Compound, Symmetry, Case, Functional, Calculated bandgap [eV]
TaPtSi (tantalum platinum silicide), "Pnma, no. 62", -, LAK, 0.0
UBi2O6, P-3m1, "(11-20) surface, 3.9 Å film", DFT-HSE06, 3.9
Zr-Ti-Ag compound ZrTiAg, -, "(100) slab, approximately 9 Å thick", DFT-PBEsol, 0.0
Co-Pt-Ni compound CoPt₃Ni₂, "Cmmm, no. 65", "(010) facet, slab thickness = 17.0 Å", GAM, 0.0